Formula; Symmetry; System; Functional; Remark; Result
primitive-mixed CuAu Cu₂ZnSnS₄; -; -; optB86b-vdW; -; "near-Fermi-level density of states (DOS, window half-width ≈ 0.2 eV) 0.090 states/eV per atom; relative energy E_rel (reference: I4̄ structure) 3.35 meV per atom"
Be₄SO₃; Amm2; -1% isotropic strain within the (001) plane; r²SCAN; without LO-TO splitting; highest phonon wavenumber at q = 0 (without LO–TO splitting) 922 cm^-1
ordered Cd₀.₆Hg₀.₄Te; R3m; -; DFT-LDA; -; mean atomic volume 33.7 Å³ per atom
HfMo2O8; P-3m1; -2.4% biaxial strain in the (0001) plane; HSE06+D3; -; calculated band-gap energy 4.83 eV
SrNbNiAs₂; I4̄m2; -; r²SCAN; -; mean atomic volume 20.8 Å³ per atom
ordered HgSe₀.₅Te₀.₅; R3m; +4.5% isotropic strain within the (112̄0) plane; Stillinger-Weber (force field); -; mean atomic volume 31.9 Å³ per atom
hcp Cd; -; -; GGA-PBEsol; doubtful: it relaxed to a cell whose proportions differ from the given one's by over 8%; "ab-plane ρ × λ 11.57 10⁻¹⁶ Ω m²; ρλ along the c-axis 9.451 10⁻¹⁶ Ω m²"
InPS3; C2/m; -; r²SCAN+D3(BJ); -; conduction-band effective mass 0.46 m₀